Calculated properties

Si, gold at a substitutional site complexed with sulfur at a substitutional site, charge +1, spin 1, about C3v symmetry, nucleus: Si with 3 Si at 2.33 to 2.34 Å and 1 Au at 2.40 Å, 2.4 Å from the atom with the most spin, mean of 3 alike; HSE06 hybrid DFT (remark: the ground state is unsure; the isotropic part lacks core polarization); eigenvalue of A(²⁹Si) closest to zero: -34.3 MHz; intermediate-magnitude principal value of the ²⁹Si hyperfine tensor: -34.5 MHz; largest-magnitude principal component of A(²⁹Si): -80.5 MHz
4H-SiC in P63mc, Cl on C's site next to Sc on Si's site, 4H polytype, charge -1, spin 1/2, on the hexagonal site of C and the quasi-cubic site of Si, about C1 symmetry, nucleus: Si with 3 C at 1.83 to 1.84 Å, 1 Cl at 2.38 Å and 3 Si at 2.63 to 2.64 Å, with the most spin; HSE06 hybrid DFT (remark: the isotropic part lacks core polarization); eigenvalue of A(²⁹Si) closest to zero: -56.7 MHz; intermediate-magnitude principal value of the ²⁹Si hyperfine tensor: -56.8 MHz; largest-magnitude principal component of A(²⁹Si): -190 MHz
β-Si3N4, interstitial silver atom, charge -2, spin 1/2, about Cs symmetry, nucleus: Si with 4 N at 1.67 to 1.74 Å, 5.55 Å from the atom with the most spin; HSE06 hybrid DFT (remark: this charge is never the stable one; the isotropic part lacks core polarization); eigenvalue of A(²⁹Si) closest to zero: -12.4 MHz; intermediate-magnitude principal value of the ²⁹Si hyperfine tensor: -12.5 MHz; largest-magnitude principal component of A(²⁹Si): -14.9 MHz
alpha-quartz SiO2, magnesium replacing silicon complexed with an interstitial sodium atom, charge 0, spin 1/2, about C1 symmetry, nucleus: Si with 4 O at 1.60 to 1.64 Å, 1.64 Å from the atom with the most spin; HSE06 hybrid DFT (remark: the isotropic part lacks core polarization); eigenvalue of A(²⁹Si) closest to zero: 16.6 MHz; intermediate-magnitude principal value of the ²⁹Si hyperfine tensor: 20.8 MHz; largest-magnitude principal component of A(²⁹Si): 20.9 MHz